Computed values

Hf2TiNi [P4/mmm], (110) surface, 4.4 Å film by SG4 (remark: doubtful: it includes the strain energy of another functional's geometry) -> surface energy 1.79 J/m^2
CoPt2Ni3 [P3m1] by r²SCAN -> lowest zone-center optical phonon frequency (negative if imaginary) 50.64 1/cm